Calculated properties

1. rock-salt LuBi [Fm-3m], r2SCAN structure: r2SCAN+SOC + Boltzmann transport with a constant relaxation time (remark: the same calculation in r2SCAN missed its lab check on Hall coefficients for a constant mean free path; without dispersion, so weakly bound layers or chains may lie too far apart; the mean Hall coefficient's sign depends on the scattering that is assumed) low-field Hall coefficient R0 at T = 295 K 7.53 ×10⁻¹⁰ m³/C
2. dissociative electron attachment to gas-phase LaOBr yielding Br⁻ and LaO: B2GP-PLYP-D3(BJ)//ωB97X-D3(BJ) (remark: not checked against measurements) thermochemical onset at 0 K 1.13 eV
3. a-GaZnO (Ga:Zn = 1:1), O atom (bonded to 4 Zn; 3.89 Å from the defect) at interstitial H (charge -1; as a hydroxyl; nearest metals Ga at 2.4 Å, Ga at 2.5 Å, Zn at 2.5 Å, Ga at 2.7 Å and Ga at 2.9 Å): LAK on r2SCAN geometries (remark: such values missed their lab check; a learned potential made the glass; metals trap two of the electrons, and in HSE06 such forms are almost never as stable as charge +1; includes a lasting rearrangement of the glass; the sign means little, as η is near 1) ¹⁷O quadrupole coupling C_Q (eQV_zz/h) 1.49 MHz
4. unmodified TiN (100) surface, ordered monolayer of the carboxylic acid C5H10O2 (R-COOH → RCOO* + ½ H2, R = butyl), 4.48 molecules per nm², 2 per cell: optB88-vdW on rev-vdW-DF2 geometries (remark: not checked against measurements; noisy by about 0.05 eV) bare-surface work function Φ0 3.18 eV